Computed values

Formula & Case & Theory & Remark & Activation barrier from the adsorbed reactant [eV] \\
\hline
reaction Ru(Me-amd)2* → Ru(CH3NC(CH3)NCH2)(Me-amd)* + H* on Ru(0001) & Me-amd: N,N'-dimethylacetamidinate & r2SCAN+rVV10//rev-vdW-DF2 & the same calculation in rev-vdW-DF2 missed its lab check & 0.45 \\